Simulation summary

| formula | space group | experiment | method | static dielectric constant |
|---|---|---|---|---|
| monoclinic Cu2As2O7 | C2/c | - | r2SCAN and HSE06 | 7.8 |
| tetragonal Mn2BaAs2 | I4/mmm | - | r2SCAN and PBEsol+U | 22.4 |
| tetragonal BiCaSr2N | P4/mmm | - | r2SCAN and r2SCAN+rVV10 | 28.3 |
| beta-CaB4O7 | - | - | r2SCAN | 11.3 |
| orthorhombic Pb3O4 | Pbam | Pb3O4 (P42/mbc): static permittivity 17.8 (at 400 MHz) | r2SCAN | 22.9 |
| triclinic SnIn2Se5 | P1 | - | r2SCAN and r2SCAN+rVV10 | 10.9 |
| orthorhombic BiSbS3 | Pnma | - | r2SCAN and r2SCAN+rVV10 | 77.6 |
| cubic TiSr6O8 | Fm-3m | - | r2SCAN | 20.7 |
| Li2B2O4(OH)4 | P21/c | - | r2SCAN and r2SCAN+rVV10 | 4.4 |
| rhombohedral YLiS2 | R-3m | - | r2SCAN | 18.4 |
| half-Heusler SnPdTi | F-43m | - | r2SCAN | 27.3 |
| cubic IrMnTiGe | F-43m | - | r2SCAN | 51.4 |
| cubic NiMg6O8 | Fm-3m | - | r2SCAN+U | 8.4 |
| FeP2TeO8 | P-1 | - | r2SCAN+U and HSE06 | 8.6 |
| cubic Pt2La2O7 | Fd-3m | - | r2SCAN | 16.2 |
| orthorhombic Mg2SiO4 | Cmc21 | Mg2SiO4 (forsterite, Pnma): static permittivity 6.3 (at 1 MHz) | r2SCAN | 15.1 |
| tetragonal In5CuSe8 | P-42m | - | r2SCAN and r2SCAN+rVV10 | 11.9 |
| tetragonal Mn2CaSr3O8 | P4mm | - | r2SCAN+U and HSE06 | 22.7 |
| orthorhombic CuDyBaTe3 | Cmcm | - | r2SCAN and r2SCAN+rVV10 | 15.8 |
| 2H-MoSe2 | P63/mmc | static permittivity 20 (in the basal plane) | r2SCAN and r2SCAN+rVV10 | 13.2 |
| orthorhombic BiMgSr2P | Cmc21 | - | r2SCAN and r2SCAN+rVV10 | 16.6 |
| hexagonal BaLiAs | P-6m2 | - | r2SCAN and r2SCAN+rVV10 | 19.5 |
| hydrohalite (NaCl·2H2O) | - | - | r2SCAN and r2SCAN+rVV10 | 4.6 |
| trigonal GaInSeS | P-3m1 | - | r2SCAN and r2SCAN+rVV10 | 8.8 |
| orthorhombic Mg2AgF5 | Cmcm | - | r2SCAN | 5.9 |
| orthorhombic AlYTe3 | Ama2 | - | r2SCAN and r2SCAN+rVV10 | 10.3 |
| trigonal WAl2Sr3O9 | P-3m1 | - | r2SCAN | 22.2 |
| trigonal V2Zn4O9 | P-3c1 | - | r2SCAN | 28.3 |
| MgHg2S3 | Imm2 | - | r2SCAN and r2SCAN+rVV10 | 14.0 |
| tetragonal GdTl9Te6 | I4/m | - | r2SCAN+rVV10 and PBEsol | 57.2 |
| orthorhombic La4SiO8 | Pnma | - | r2SCAN | 18.0 |
| rhombohedral MoGd6O12 | R-3 | - | r2SCAN and HSE06 | 28.9 |